Computed values

Q: What does r²SCAN with spin-orbit coupling give for CuZnTeI (P3m1)?
A: The linear coefficient of the valence edge's spin splitting in r2SCAN is 0.00 eV Å and the valley splitting of the valence edge in r2SCAN is 0.000 meV.